DFT results

We ran r²SCAN on Ca2GaSi3 [Fmmm] and found that its average volume per atom is 20.8 A^3/atom. We ran r²SCAN on Hf2Ru5GeB2 [P4/mbm] and found that its density of states at the Fermi energy is 0.35 per eV per atom. When La2Pd4GaSn [P-3m1] is calculated with r²SCAN, the partial DOS of La 5d states at E_F per eV and La atom is 0.66, the partial DOS of La 4f states at E_F per eV and La atom is 0.080, the partial DOS of Pd 4d states at E_F per eV and Pd atom is 0.24, the partial DOS of Ga 4s states at E_F per eV and Ga atom is 0.045, the partial DOS of Ga 4p states at E_F per eV and Ga atom is 0.70 and the partial DOS of Sn 5s states at E_F per eV and Sn atom is 0.029. We ran r²SCAN on Ni2ZrGa [P6_3/mmc] and found that its interband ε_2 averaged over 800–2500 nm is 23.